First-principles data

silicon, substitutional Rh
functional: DFT (r2SCAN)
distance between Rh and its nearest neighbor Si in the -1 charge state: 2.27 angstrom
Rh off-site displacement, q = -1: 0.29 angstrom